Calculated properties

[PBE] NbRu3Al2 (space group P-3m1, No. 164), (10-10) surface, 15.0 Å thick layer: electron work function = 4.4 eV
[vdW-DF-C09] FeTi2S4 (space group C2/m), (001) surface, 10.1 Å film: electron work function = 5.0 eV
[PBE] Hf5NbC6 (space group C2/m, No. 12), (010) surface, 9.8 Å thick layer: electron work function = 3.3 eV
[LDA] Ni4InSb (space group P-6m2, No. 187), (11-20) surface, 6.4 Å thick layer: electron work function = 4.8 eV
[optB86b-vdW] ThCu2 (space group P6/mmm, No. 191), (10-11) surface, 10.1 Å thick layer: electron work function = 3.4 eV
[PBE] Fe2O3 (space group R-3c, No. 167), (0001) surface, 8.8 Å thick layer: electron work function = 3.6 eV [measured: Fe2O3 (α, R-3c): work function 5.4 eV (single crystal, (0001) face, polished and annealed)]
[PBEsol] RuNiSi2 (space group P4/mmm, No. 123), (110) surface, 4.1 Å thick layer: electron work function = 5.0 eV
[PBE+rVV10L] Pt (space group Fm-3m), (001) surface, 9.9 Å film: electron work function = 5.7 eV [measured: Pt (Fm-3m): work function 5.4 eV (approximate)]